Task: estimate the r2SCAN-D4/SMD//B3LYP-D4 with no outer waters result for the aqueous conversion of [FeCl2(OH)(H2O)2] (distorted trigonal bipyramidal, sextet) to [FeCl2(OH)(H2O)] (tetrahedral, sextet) (reaction balanced with liquid water) (remark: not checked against measurements).
Answer: standard free energy change ΔG° at 25 °C -0.5 kJ mol⁻¹